DFT results

compound	case	functional	remark	upper limit of log10 k∞ (k∞ in s⁻¹) at 200 °C	upper limit of log10 k∞ (k∞ in s⁻¹) at 300 °C	upper limit of log10 k∞ (k∞ in s⁻¹) at 400 °C
gas-phase reaction AlCl2(OSiMe3) → AlCl2 + OSiMe3	-	a collision-limit estimate on ωB97M-V//PBE0-D3(BJ)	not checked against measurements	-42.2	-31.4	-23.9
the gas-phase reaction Se(SH)2 → Se(SH) + SH	-	a collision-limit estimate on r²SCAN-D4//PBE0-D3(BJ)	not checked against measurements	-5.7	-1.6	1.2
gas-phase reaction V(NtBu)Cl3 → V(NtBu)Cl2 + Cl	-	a collision-limit estimate on ωB97M-V//PBE0-D3(BJ)	not checked against measurements	-17.0	-10.9	-6.6
gas-phase reaction LaCp2(iBu) → LaCp2 + iBu	-	a collision-limit estimate on PBE0-D3(BJ)	not checked against measurements	-8.5	-3.7	-0.2
gas-phase reaction Zr(MeCp)Et3 → Zr(MeCp)Et2 + Et	-	a collision-limit estimate on PBE0-D3(BJ)	not checked against measurements	-7.8	-3.0	0.4
the gas-phase reaction In(iPr-amd) → In + iPr-amd	iPr-amd: N,N'-diisopropylacetamidinato	a collision-limit estimate on ωB97M-V//PBE0-D3(BJ)	not checked against measurements; spin-orbit coupling is treated only roughly	-18.2	-12.1	-7.8
gas-phase reaction Te(nPr)2 → Te(nPr) + nPr	-	a collision-limit estimate on ωB97M(2)//PBE0-D3(BJ)	not checked against measurements	-4.6	-0.2	2.9
gas-phase reaction Si(NHtBu)(OMe)3 → Si(OMe)3 + NHtBu	-	a collision-limit estimate on CCSD(T)//PBE0-D3(BJ)	not checked against measurements	-30.4	-21.5	-15.2